First-principles data

α-quartz silicon dioxide (P3₂21, #154), substitutional Os impurity at the Si site, net spin 0 μB at charge 0 and 1 μB at charge -1, in a metastable form at charge -1; DD-r2SCAN (remark: the spin is unsure; a lower electronic state was found; a real capture probably passes through an excited state; such barriers missed their lab check, and real ones can be far lower); ΔEb for e⁻ capture (Marcus), initial charge state 0 0.44 eV; Marcus barrier for valence-band hole capture by the -1 charge state 2.49 eV
monoclinic HfO2 (P21/c), Ir on Hf's site, net spin 0 μB at charge +1 and 1 μB at charge 0; DD-r2SCAN (remark: the spin is unsure; a lower electronic state was found; such barriers missed their lab check, and real ones can be far lower); ΔEb for e⁻ capture (Marcus), initial charge state +1 1.70 eV
diamond cubic silicon, Sb-vacancy pair (Sb_Si–V_Si), net spin 0 μB at charge +1 and 1 μB at charge 0; r2SCAN meta-GGA (remark: the spin is unsure; other motions may carry the capture; such barriers missed their lab check, and real ones can be far lower); ΔEb for e⁻ capture (Marcus), initial charge state +1 1.51 eV
4H-SiC (P63mc), Mn on Si's site, on the hexagonal site of Si, net spin 2 μB at charge +1 and 3 μB at charge 0; r2SCAN meta-GGA (remark: such barriers missed their lab check, and real ones can be far lower); ΔEb for e⁻ capture (Marcus), initial charge state +1 1.13 eV; classical barrier for hole capture at charge state 0 (configuration-coordinate diagram) 0.38 eV; Marcus barrier for valence-band hole capture by the 0 charge state 0.29 eV
beta-silicon nitride, C interstitial, net spin 1 μB at charge +1 and 2 μB at charge 0, in a metastable form at charge +1; DD-r2SCAN (remark: the carrier changes its orbital on the way; one vibration describes it poorly; from an extrapolated curve; such barriers missed their lab check, and real ones can be far lower); ΔEb for e⁻ capture (Marcus), initial charge state +1 1.02 eV; classical barrier for hole capture at charge state 0 (configuration-coordinate diagram) 0.05 eV; Marcus barrier for valence-band hole capture by the 0 charge state 0.08 eV
wurtzite gallium(III) nitride, substitutional Ir impurity at the Ga site, net spin 0 μB at charge +2 and 1 μB at charge +1; HSE06 hybrid DFT (remark: such barriers missed their lab check, and real ones can be far lower); ΔEb for e⁻ capture (Marcus), initial charge state +2 0.58 eV; classical barrier for hole capture at charge state +1 (configuration-coordinate diagram) 0.25 eV; Marcus barrier for valence-band hole capture by the +1 charge state 0.21 eV
corundum (aluminium oxide), substitutional Ir impurity at the Al site, net spin 3 μB at charge +3 and 2 μB at charge +2; r2SCAN meta-GGA (remark: one charge would lose its carrier to a band; from an extrapolated curve; such barriers missed their lab check, and real ones can be far lower); Marcus barrier for valence-band hole capture by the +2 charge state 0.30 eV